First-principles data

RbFeCl3 (Pm-3m)
functional: PBEsol+SOC
remark: doubtful: the average over energy may be far from the value at the Fermi level itself, and can even change the other way
electronic DOS in a window of about ±0.4 eV centered on the Fermi energy: 0.831 states/eV per atom